{"formula": "AlGaN2 (0001)/YCu2 interface", "xc": "r²SCAN with HSE06 band edges", "remark": "this method failed its lab check", "n-type Schottky barrier [eV]": 1.40, "p-type Schottky barrier [eV]": 2.78}
{"formula": "ZnSe/CdMgS (Cd fraction 0.125) heterojunction (substrate: ZnSe(001))", "xc": "HSE06+SOC", "conduction band offset ΔE_c (positive if lower in the first layer) [eV]": 0.315, "valence band offset ΔE_v (positive if lower in the second layer) [eV]": 1.411, "calculated energy gap of the first layer [eV]": 2.323, "calculated energy gap of the second layer [eV]": 4.050}
{"formula": "cubic NbN (100) on a BaHfN2 (001) substrate", "xc": "r²SCAN+rVV10", "shortest interfacial contact distance [Å]": 2.83, "interface dipole potential [eV]": 1.39}
{"formula": "a-Ti0.6Ga0.4O1.31N0.33/GaN gate stack", "xc": "r²SCAN with hybrid band edges", "remark": "a learned potential made the glass", "valence band offset (VBO, barrier for holes from the semiconductor into the insulator) [eV]": 0.147}
{"formula": "AlGaN2 (0001)/Zr3Cu4Si2 interface", "xc": "DFT-r2SCAN", "interfacial energy γ [J m⁻²]": -0.50}
{"formula": "crystalline Hf3AlN4/a-HfSiO4 stack, with 2 interfacial O atoms per nm²", "xc": "r²SCAN with HSE06 band edges", "remark": "a learned potential made the glass; doubtful", "p-type Schottky barrier [eV]": 4.788}
{"formula": "SrHfO3 (010) on a RuAl (100) substrate", "xc": "r²SCAN+rVV10", "remark": "an idealized interface; this method failed its lab check", "ion-clamped inverse interfacial capacitance C_i⁻¹ [m²/F]": -1.9, "clamped-ion EOT penalty [Å]": -0.7}
{"formula": "chlorine interstitial at the Er3Si5(0001)/Si(111) interface", "case": "1.3·10¹⁴ at./cm²", "xc": "DFT-HSE06", "remark": "another sort of site lies lower; a lone dopant may differ; an idealized interface; the same calculation in r2SCAN failed its lab check", "n-type Schottky barrier height [eV]": 0.22, "hole Schottky barrier height [eV]": 0.93}
{"formula": "BaZrO3 (100) on a hexagonal CdS (10-10) substrate", "xc": "r²SCAN+rVV10", "ideal work of separation [J m⁻²]": 0.75, "shortest interfacial contact distance [Å]": 2.24, "interface dipole potential [eV]": -1.17}
{"formula": "CaMg2Sb2 (0001) on a BaS3 (101) substrate", "xc": "r²SCAN+rVV10", "ideal work of separation [J m⁻²]": 0.71, "shortest interfacial contact distance [Å]": 2.47, "interface dipole potential [eV]": 0.17}
{"formula": "Fe3Ni/a-HfO2 stack", "xc": "r²SCAN with HSE06 band edges", "remark": "a learned potential made the glass; doubtful", "p-type Schottky barrier [eV]": 3.692}
{"formula": "WSi2 (001) on a Ca2ZnN2 (001) substrate", "xc": "r²SCAN+rVV10", "shortest interfacial contact distance [Å]": 1.76, "interface dipole potential [eV]": 2.77}
{"formula": "HfSiO4 (101) on a NiSi2 (110) substrate", "xc": "r²SCAN+rVV10", "remark": "this method missed its lab check", "film k-value (static, out-of-plane)": 11.5}
{"formula": "Au (111)–LaPO4 (001) interface", "xc": "r²SCAN+rVV10", "interfacial separation [Å]": 2.20}
{"formula": "AlN (000-1)/GdSi2 interface", "xc": "DFT-r2SCAN", "interfacial energy γ [J m⁻²]": 1.16}
{"formula": "K0.5Na0.5TaO3/K0.5Ag0.5NbO3 heterojunction (substrate: K0.5Ag0.5NbO3(001))", "xc": "a dielectric-dependent hybrid+SOC", "remark": "this method failed a lab check: barrier for electrons", "conduction band offset ΔE_c (positive if lower in the first layer) [eV]": -0.707}
{"formula": "a-Pr0.6Al0.4O1.5/Si gate stack", "xc": "r²SCAN with hybrid band edges", "remark": "a learned potential made the glass; this method failed its lab check; 4f levels left out", "conduction band offset (CBO, the insulator minus the semiconductor) [eV]": 1.783, "valence band offset (VBO, barrier for holes from the semiconductor into the insulator) [eV]": 2.85}
{"formula": "Fm-3m LaS(100) on P63/mmc Dy(10-10)", "xc": "r²SCAN+rVV10", "ideal work of separation [J m⁻²]": 1.37, "shortest interfacial contact distance [Å]": 2.77, "work function of the film minus that of the substrate [eV]": -1.44}
{"formula": "In0.0625Al0.9375As0.875P0.125/GaAs heterojunction (substrate: Al0.125Ga0.875As(001))", "xc": "HSE06+SOC", "conduction band offset ΔE_c (positive if lower in the first layer) [eV]": -0.102, "valence band offset ΔE_v (positive if lower in the second layer) [eV]": -0.570, "calculated energy gap of the first layer [eV]": 1.972, "calculated energy gap of the second layer [eV]": 1.300}
{"formula": "F-43m CdS(110) on Pnma YCrO3(100)", "xc": "r²SCAN+rVV10", "ideal work of separation [J m⁻²]": 0.68, "shortest interfacial contact distance [Å]": 2.18, "interface dipole potential [eV]": 0.46}
{"formula": "O interstitial at the Al(001)/Ge(001) interface", "case": "1.55·10¹⁴ at./cm²", "xc": "DFT-r2SCAN", "remark": "an idealized interface; this method failed its lab check", "segregation energy relative to bulk germanium [eV]": -2.37, "segregation energy relative to bulk aluminum [eV]": -0.07, "impurity energy in bulk aluminum relative to bulk germanium [eV]": -2.30, "change in the conduction-band Schottky barrier with dopant segregation (doped − undoped) [eV]": 0.03}
{"formula": "film of Cs (100) on TiO2 (112) (I41/amd)", "xc": "r²SCAN+rVV10 with HSE06 band edges", "remark": "this method failed a lab check: a barrier's change between two metals on one substrate", "n-type Schottky barrier [eV]": 0.13, "p-type Schottky barrier [eV]": 3.46}
{"formula": "ferroelectric orthorhombic HfO2 (210) on a 1L WSe2 substrate", "xc": "r²SCAN+rVV10", "remark": "this method missed its lab check", "out-of-plane static permittivity of the film's bulk crystal": 19.4, "optical dielectric constant of the film's bulk crystal along the film normal": 4.71}
{"formula": "film of ZrRh3 (100) on monoclinic Al2O3 (100)", "xc": "r²SCAN+rVV10 with HSE06 band edges", "remark": "this method failed a lab check: a barrier's change between two metals on one substrate", "n-type Schottky barrier [eV]": 1.77, "p-type Schottky barrier [eV]": 4.87}
{"formula": "rhombohedral InSe (0001) on an Y2SiO5 (10-1) substrate", "xc": "r²SCAN+rVV10", "ideal work of separation [J m⁻²]": 0.29, "shortest interfacial contact distance [Å]": 3.01, "interface dipole potential [eV]": -0.47}
{"formula": "film of ZrSi2 (001) on SrNb6O16 (010)", "xc": "r²SCAN+rVV10 with HSE06 band edges", "remark": "this method failed a lab check: a barrier's change between two metals on one substrate", "n-type Schottky barrier [eV]": -0.02, "p-type Schottky barrier [eV]": 3.16}
{"formula": "film of PtSi (101) on SrAl4O7 (110)", "xc": "r²SCAN+rVV10 with HSE06 band edges", "remark": "this method failed a lab check: a barrier's change between two metals on one substrate", "n-type Schottky barrier [eV]": 2.57, "p-type Schottky barrier [eV]": 3.02}
{"formula": "AlGaP (Al fraction 0.5)/AlP heterojunction (substrate: Al0.5Ga0.5P(001))", "xc": "HSE06+SOC", "conduction band offset ΔE_c (positive if lower in the first layer) [eV]": -0.306, "valence band offset ΔE_v (positive if lower in the second layer) [eV]": 0.300, "calculated energy gap of the first layer [eV]": 2.233, "calculated energy gap of the second layer [eV]": 2.227}
{"formula": "MgSe (100) on a PdSe (001) substrate", "xc": "r²SCAN+rVV10", "ideal work of separation [J m⁻²]": 0.89, "shortest interfacial contact distance [Å]": 2.51, "interface dipole potential [eV]": -0.64}
{"formula": "P-3m1 Mg3Sb2(0001) on I4/mmm Ba4Sb2O(101)", "xc": "r²SCAN+rVV10 with HSE06 band edges", "valence band offset ΔE_v (positive if lower in the substrate) [eV]": 0.29, "conduction band offset ΔE_c (positive if lower in the substrate) [eV]": -0.15}
{"formula": "LaIr5 on 6H-SiC(0001)", "xc": "r²SCAN with HSE06 band edges", "remark": "this method failed its lab check", "n-type Schottky barrier [eV]": 1.49, "p-type Schottky barrier [eV]": 1.42}
{"formula": "interface between the Si0.5Ge0.5 film and the Ge(001) substrate", "xc": "DFT-HSE06", "remark": "the alloy is an ordered stand-in", "valence band offset ΔE_v (positive if lower in Ge) [eV]": -0.11, "conduction band offset ΔE_c (positive if lower in Ge) [eV]": -0.23}